Calculated properties

When H substituting for F in a sheet of ZrP₂O₆F₂ (1 in 6) is calculated with r²SCAN+SOC (remark: doubtful), the electron affinity is 2.91 eV.

When a (100)-oriented surface of tetragonal Cs₄PtO₄ [I4/m, tetragonal] (8.5 Å film) is calculated with DFT (PBEsol), the electron affinity is 1.95 eV.